Q: What does DFT-HSE06 give for the neutral P vacancy (site 2 of 8) in In3GaAl4P8 (space group Pm, monoclinic) (cell size N_atoms = 32)?
A: The calculated widest gap near the Fermi level is 0.475 eV and the calculated gap between filled and empty levels is 0.000 eV.

Q: What does HSEsol give for Si replacing Sb in NaBeSb (space group P63/mmc, hexagonal) (sublattice concentration 1/8)?
A: The calculated widest gap near the Fermi level is 1.226 eV and the calculated gap between filled and empty levels is 0.000 eV.

Task: estimate the DFT-r2SCAN result for BeAl2Te4 (space group I-4, tetragonal).
Answer: calculated widest gap near the Fermi level 2.139 eV and calculated gap between filled and empty levels 2.139 eV

Q: What does DFT-r2SCAN give for Ga2AlB3As6 (space group Cm, monoclinic)?
A: The calculated widest gap near the Fermi level is 0.722 eV and the calculated gap between filled and empty levels is 0.722 eV.

Task: estimate the DFT-PBEsol result for a neutral Mg vacancy in FrLiMgTe2 (space group I-4m2) (25-atom cell).
Answer: calculated widest gap near the Fermi level 2.108 eV and calculated gap between filled and empty levels 0.000 eV

As measured, undoped CaF2 (Fm-3m) has a band gap of 11.92 eV.
Task: estimate the r²SCANh result for a neutral F vacancy (4-fold site) in CaF2 (space group P-62m) (54-atom cell).
Answer: calculated widest gap near the Fermi level 6.521 eV, calculated gap between filled and empty levels 2.098 eV, net spin moment of the cell 1 μB and largest spin moment on one atom 0.067 μB

Q: What does DFT-HSE06 give for the neutral Mn vacancy in Mg3MnO4 (space group Cmmm, orthorhombic) (cell size N_atoms = 32)?
A: The calculated widest gap near the Fermi level is 1.603 eV, the calculated gap between filled and empty levels is 1.353 eV, the net spin moment of the cell is 5 μB and the largest spin moment on one atom is 4.543 μB.

Task: estimate the v2-sregTM result for Lu replacing Mg (4-fold site) in Mg2Mo3O8 (space group P63mc, hexagonal) (sublattice concentration 1/4) (remark: doubtful: this method may have relaxed the cell to another structure than the given one).
Answer: calculated widest gap near the Fermi level 0.690 eV and calculated gap between filled and empty levels 0.000 eV